formula, case, method, remark, result
W(110) (clean surface), "reaction [C4H9S]* + Hf(OiPr)4 → OiPr* + [C4H9S]Hf(OiPr)3 (Hf(OiPr)4 = tetraisopropoxohafnium) at a full inhibitor layer of butanethiol (bound by BuSH → C4H9S* + ½ H2; 6.1 per nm²), less one molecule per cell,, 1.48 nm² of surface per supercell", optB88-vdW//r2SCAN+rVV10, "not checked against measurements; from a constrained structure, not a true saddle; the reference layer relaxed to a lower form", apparent activation energy relative to the separated reactants 5.59 eV; activation barrier from the adsorbed state 6.64 eV
Ru(0001) (clean surface), "reaction [C4H9S]* + Ta(NtBu)(NMe2)3 → NMe2* + [C4H9S]Ta(NtBu)(NMe2)2 (Ta(NtBu)(NMe2)3 = (tert-butylimido)tris(dimethylamido)tantalum) at a full inhibitor layer of butanethiol (bound by BuSH → C4H9S* + ½ H2; 5.7 per nm²), less one molecule per cell,, 1.57 nm² of surface per supercell", r2SCAN+rVV10, "not checked against measurements; from a constrained structure, not a true saddle", apparent activation energy relative to the separated reactants 4.13 eV; activation barrier from the adsorbed state 4.91 eV
amorphous HfO2 with 6.7×10¹⁴ OH/cm², "reaction [C4H7O2]* + Hf(NMe2)4 → NMe2* + [C4H7O2]Hf(NMe2)3* (Hf(NMe2)4 = tetrakis(dimethylamido)hafnium) at a full inhibitor layer of butanoic acid (bound by nPrCOOH + OH* → C4H7O2* + H2O; 5.0 per nm²), 1.19 nm² of surface per supercell", HSE06-D3(BJ)//r2SCAN+rVV10, "not checked against measurements; from a constrained structure, not a true saddle; one patch of a glass that a learned potential made", apparent activation energy relative to the separated reactants 2.80 eV; activation barrier from the adsorbed state 3.52 eV
Cu(111) (clean surface), "reaction HfCl4 → HfCl3* + Cl* at a full inhibitor layer of thiophene (bound by thiophene → C4H3S* + ½ H2; 4.7 per nm²), 1.48 nm² of surface per supercell", optB88-vdW//r2SCAN+rVV10, "not checked against measurements; the inhibitors move aside, over an unknown barrier", "apparent activation energy relative to the separated reactants 0.74 eV; activation barrier from the adsorbed state 1.25 eV; change in transition-state energy on inhibition, inhibited minus uninhibited, most favourable site on each surface 1.45 eV; ΔE_rxn (separated reactants → adsorbed products) 0.78 eV"